DFT results

Ca3As2 (calcium arsenide) (No. 164); r²SCAN+rVV10; elastic constant (C11): 79.9 GPa; elastic constant (C12): 37.2 GPa; elastic constant (C13): 34.8 GPa; elastic constant (C33): 34.4 GPa; elastic constant (C44): 36.0 GPa; elastic constant (C14): -9.5 GPa
Ba2Mn3O7Y (No. 47); HSE; sizes of the largest moments within atomic spheres (Mn): 3.78 μB
AgTe4V2 (No. 141); r²SCAN+rVV10; magnetisation: 0.23 T; spin polarisation at Fermi level: 51 %
NaO4OsRb (No. 82); r²SCAN; field gradient Vzz (Rb): 0.21 ×10²¹ V/m²; field gradient's asymmetry (Rb): 0.00; quadrupole coupling size (Rb): 0.674 MHz; highest NQR line (Rb): 0.337 MHz; field gradient Vzz (Na): 0.157 ×10²¹ V/m²; field gradient's asymmetry (Na): 0.00
CeNI (P4/nmm); r²SCAN+rVV10; energy of formation: -1.79 eV per atom
Sc6Ir2Ga (Immm); r²SCAN; volume: 20.6 Å³ per atom
O12Sc6V (No. 148); r²SCAN; electrons per atom (filled shells, Sc 3d): 1.2; band centre from the Fermi level (filled shells, Sc 3d): -2.43 eV; electrons per atom (filled shells, V 3d): 2.8; band centre from the Fermi level (filled shells, V 3d): -3.59 eV; electrons per atom (filled shells, O 2p): 4.9; band centre from the Fermi level (filled shells, O 2p): -1.98 eV
Au2PrSi2 (No. 139); r²SCAN; interband ε2 (3 eV): 18; interband ε2 (5 eV): 6.6